Calculated properties

Q: What does r2SCAN (on a learned potential's structures, which DFT didn't relax again where its forces were small, with any size correction from that potential's own relaxations) give for NaSbO3 (space group Fddd) (ion: Na, by: vacancy, directions: 3)?
A: The activation barrier for sodium vacancy migration in three dimensions is 0.92 eV.